DFT results

With ωB97X-D3(BJ), we obtain for the transition state of the gas-phase ligand exchange Ni(acac)2 + Al(CH3)2Cl → Ni(acac)Cl + Al(acac)(CH3)2 (triplet path, step 2 of 2; acac: acetylacetonate) a Ni-O distance (bond that the reaction breaks) of 1.98 Å, a Ni-O Mayer bond order (bond that the reaction breaks) of 0.76, a Al-Cl distance (bond that the reaction breaks) of 2.51 Å, a Al-Cl Mayer bond order (bond that the reaction breaks) of 0.51, a Ni-Cl distance (bond that the reaction forms) of 2.32 Å and a Ni-Cl Mayer bond order (bond that the reaction forms) of 0.58.